Computed values

r2SCAN+rVV10 run on LuTa6Cl18 (R-3) finished: electron effective mass m_n* (density of states) = 12 m0, conduction-band effective DOS at 300 K = 1e+21 cm⁻³, valence-band density-of-states effective mass = 9.8 m0, effective density of states for holes at T = 300 K = 7.6e+20 cm⁻³
DFT (r2SCAN) run on KNa(O2)2 (P2/c) finished: electron effective mass m_n* (density of states) = 14 m0, conduction-band effective DOS at 300 K = 1.4e+21 cm⁻³, energy offset of the next same-spin conduction band = 0.00 eV, effective mass of holes = 27 m0, valence-band density-of-states effective mass = 20 m0, effective density of states for holes at T = 300 K = 2.2e+21 cm⁻³
r2SCAN+U run on HgCrF6 (P-1) finished: electron effective mass m_n* (density of states) = 12 m0, conduction-band effective DOS at 300 K = 1e+21 cm⁻³, energy offset of the next same-spin conduction band = 1.82 eV, absolute energy difference between the majority- and minority-spin conduction band edges = 1.37 eV, effective mass of holes = 3.8 m0, valence-band density-of-states effective mass = 2.7 m0
DFT (r2SCAN) run on CaAg6F12 (P-1) finished: electron effective mass m_n* (density of states) = 12 m0, conduction-band effective DOS at 300 K = 1e+21 cm⁻³, energy offset of the next same-spin conduction band = 0.05 eV, effective mass of holes = 11 m0, valence-band density-of-states effective mass = 12 m0, effective density of states for holes at T = 300 K = 9.9e+20 cm⁻³
r2SCAN+rVV10 run on TaSe4Cl6 (P-1) finished: electron effective mass m_n* (density of states) = 3.3 m0, conduction-band effective DOS at 300 K = 1.5e+20 cm⁻³, energy offset of the next same-spin conduction band = 0.07 eV, effective mass of holes = 6.3 m0, valence-band density-of-states effective mass = 5.0 m0, effective density of states for holes at T = 300 K = 2.8e+20 cm⁻³